| Formula | Space group | Method | Result |
|---|---|---|---|
| C₅H₈N₄O₃ | P2₁ | r²SCAN+rVV10 shifted to the HSE06 gap | real part of the refractive index at 589 nm with the electric field 21° off the a axis 1.50; n (E ∥ b, λ = 589 nm) 1.88; refractive index at 589 nm at 24° to the c axis 2.02 |
| Au₈Ag₂Y | C2/m | DFT-r2SCAN | Bader partial charge averaged over Y sites 1.85 e; Bader partial charge averaged over Ag sites 0.25 e; Bader partial charge averaged over Au sites -0.29 e |
| InScMnS₄ | Imma | DFT-HSE06 | calculated direct band gap 0.87 eV |
| Zn₃RuNb₂ | P6₃/mmc | DFT-r2SCAN | real part ε1 of the complex permittivity for 633 nm light -1.7; imaginary part of the dielectric function at 633 nm 27 |
| BaPd2SnS4 | C2 | DFT-r2SCAN | a-axis hole mass mh,a 0.85 mₑ; b-axis hole effective mass 0.95 mₑ; mh* (⊥ ab plane) 7.9 mₑ |
| Ga₃Au₄AgLa₂ | P4̄m2 | DFT-r2SCAN | electronic DOS at the Fermi energy 0.50 per eV per atom |
| Fr2NaInBr6 | Fm-3m | r²SCAN+rVV10 | electron effective mass 0.36 mₑ |
| RuNi₃La₂P₄ | P4̄m2 | DFT-r2SCAN | La 5d partial density of states at the Fermi level per eV per La atom 0.28; La 4f partial density of states at the Fermi level per eV per La atom 0.066; Ni 3d partial density of states at the Fermi level per eV per Ni atom 0.30; Ru 4d partial density of states at the Fermi level per eV per Ru atom 0.59; P 3p partial density of states at the Fermi level per eV per P atom 0.18 |